First-principles data

Within r2SCAN, InIrRuZr (No. 216) is found to have a spectral reflectance R(λ) at 450 nm of 46 %, a spectral reflectance R(λ) at 550 nm of 44 %, a spectral reflectance R(λ) at 633 nm of 55 % and a spectral reflectance R(λ) at 650 nm of 56 %.
Within r2SCAN, In2MgCa2 (No. 12) is found to have a spectral reflectance R(λ) at 450 nm of 49 %, a spectral reflectance R(λ) at 550 nm of 62 %, a spectral reflectance R(λ) at 633 nm of 65 % and a spectral reflectance R(λ) at 650 nm of 65 %.
Within r2SCAN, ZnY2C (No. 194) is found to have a spectral reflectance R(λ) at 450 nm of 46 %, a spectral reflectance R(λ) at 550 nm of 48 %, a spectral reflectance R(λ) at 633 nm of 43 % and a spectral reflectance R(λ) at 650 nm of 44 %.
Within r2SCAN+rVV10, BaSrAu (P3m1) is found to have a spectral reflectance R(λ) at 450 nm of 63 %, a spectral reflectance R(λ) at 550 nm of 66 %, a spectral reflectance R(λ) at 633 nm of 68 % and a spectral reflectance R(λ) at 650 nm of 69 %.
Mn3FeIr4 (Pmmm) was studied in r2SCAN, where its spectral reflectance R(λ) at 450 nm equals 67 %, its spectral reflectance R(λ) at 550 nm equals 65 %, its spectral reflectance R(λ) at 633 nm equals 64 % and its spectral reflectance R(λ) at 650 nm equals 64 %.
Within r2SCAN, Rh12Hf4P (No. 229) is found to have a spectral reflectance R(λ) at 450 nm of 55 %, a spectral reflectance R(λ) at 550 nm of 52 %, a spectral reflectance R(λ) at 633 nm of 49 % and a spectral reflectance R(λ) at 650 nm of 48 %.
Within r2SCAN, Ga8Au4SrSi (No. 99) is found to have a spectral reflectance R(λ) at 450 nm of 65 %, a spectral reflectance R(λ) at 550 nm of 60 %, a spectral reflectance R(λ) at 633 nm of 59 % and a spectral reflectance R(λ) at 650 nm of 59 %.
Pd4CuIn3 (P4/mmm) was studied in r2SCAN, where its spectral reflectance R(λ) at 450 nm equals 44 %, its spectral reflectance R(λ) at 550 nm equals 57 %, its spectral reflectance R(λ) at 633 nm equals 69 % and its spectral reflectance R(λ) at 650 nm equals 71 %.
La2ZrNi9 (R-3m) was studied in r2SCAN, where its spectral reflectance R(λ) at 450 nm equals 55 %, its spectral reflectance R(λ) at 550 nm equals 59 %, its spectral reflectance R(λ) at 633 nm equals 62 % and its spectral reflectance R(λ) at 650 nm equals 61 %.
Ir3Mn (No. 139) was studied in r2SCAN, where its spectral reflectance R(λ) at 450 nm equals 67 %, its spectral reflectance R(λ) at 550 nm equals 68 %, its spectral reflectance R(λ) at 633 nm equals 68 % and its spectral reflectance R(λ) at 650 nm equals 69 %.
Within r2SCAN, AlAuNb2 (No. 139) is found to have a spectral reflectance R(λ) at 450 nm of 55 %, a spectral reflectance R(λ) at 550 nm of 54 %, a spectral reflectance R(λ) at 633 nm of 56 % and a spectral reflectance R(λ) at 650 nm of 56 %.
Within r2SCAN, Ho2Ni3B6 (Cmmm) is found to have a spectral reflectance R(λ) at 450 nm of 48 %, a spectral reflectance R(λ) at 550 nm of 51 %, a spectral reflectance R(λ) at 633 nm of 58 % and a spectral reflectance R(λ) at 650 nm of 59 %.